DFT results

With r2SCAN, we obtain for Gd₈Lu₇ScO₂₄ (P1̄) (remark: the magnetic order is undecided) a site magnetic moment (max.) of 6.85 Bohr magnetons, a magnetization of 0.00 T and an energy gain of the FM state over the most stable alternative spin configuration of -1 meV per magnetic atom.
Calculations on Hf₂TcPt (Fm3̄m) with r2SCAN yield a volume per atom of 17.6 Å3/atom.
Calculations on a (120)-oriented surface of wurtzite-derived Zn₃MoN₄ with r2SCAN yield a surface energy σ of 1.06 J m-2.
Calculations on a (100)-oriented surface of tetragonal Nb₄N₃ with LDA yield a surface energy σ of 2.03 J m-2.